Within DFT-r2SCAN, oxygen vacancy with incorporated chlorine near the interface of amorphous SiO2 on amorphous InGaZnO4, model 2 (0.5 Å into the a-InGaZnO4 from interface 2) (remark: one site in one model; the defect moves or rebonds away from this site; a lower structure may be missing; includes a wider rearrangement of the stack; not checked against measurements) is found to have a passivation reaction energy at the midgap Fermi level of amorphous InGaZnO4, chemical potential set by Cl2 molecules (negative if exothermic) of -1.17 eV and a passivation energy relative to HCl less 1/2 H2, E_F at midgap of amorphous InGaZnO4 (negative if exothermic) of -0.21 eV.